First-principles data

[r2SCAN] AgAlHg2S4 (I-42m), substitutional In impurity at the Hg site, substituted fraction x = 1/8: unit-cell edge length a = 5.863 Å, lattice constant c = 11.06 Å, average distance from the dopant site to its 4 nearest neighbors = 2.513 Å, ΔV/V (per-atom volumes) = 0.970 %
[r2SCAN] CoFe4Ge2 (R-3m), substitutional Al impurity at the Fe site (next to 3 Co, 7 Fe and 4 Ge), substituted fraction x = 1/16: unit-cell edge length a = 4.067 Å, lattice constant c = 17.91 Å, average distance from the dopant site to its 14 nearest neighbors = 2.711 Å, ΔV/V (per-atom volumes) = 0.692 %